Calculated properties

| Crystal | Symmetry | Theory | Formation energy [eV per atom] |
|---|---|---|---|
| Hg3Be5S7Se | No. 156 | PET-MAD-S 1.6 (machine-learned potential) | -0.70 |